Simulation summary

[PBEsol+D3] GeSSe [Ima2, orthorhombic]: frequency of the lowest Γ-point optical mode (negative values denote imaginary frequencies) = 76.55 cm⁻¹
[r²SCAN+rVV10] Ru3MoN2 [P3m1]: cell volume per atom = 11.2 Å³/atom